Cs2LiAlCl6 (space group Fm-3m), +2.25% biaxial strain in the (111) plane by HSE06+BSE => binding energy of the lowest zero-momentum exciton 0.893 eV, index of refraction n at a wavelength of 589 nm accounting for electron-hole attraction 1.855
orthorhombic tridymite (silica) (space group C222₁), -3% strain along [001], no Poisson relaxation by HSE06+BSE => binding energy of the lowest zero-momentum exciton 1.303 eV, index of refraction n at a wavelength of 589 nm accounting for electron-hole attraction 1.538 [observed: unstrained SiO2 (quartz, P3121): refractive index 1.544 (optical frequencies); unstrained SiO2 (α-quartz, P3121): exciton binding energy 0.6 eV (single crystal, approximate, absorption edge minus first exciton peak)]
CaC2-type strontium carbide, -4.5% (001) biaxial strain by HSE06+BSE => binding energy of the lowest zero-momentum exciton 0.667 eV, index of refraction n at a wavelength of 589 nm accounting for electron-hole attraction 2.069
CaSc₂ZrO₆ (space group R3) by HSE06+BSE => binding energy of the lowest zero-momentum exciton 0.909 eV, energy of the first bright exciton 5.312 eV, index of refraction n at a wavelength of 589 nm accounting for electron-hole attraction 2.131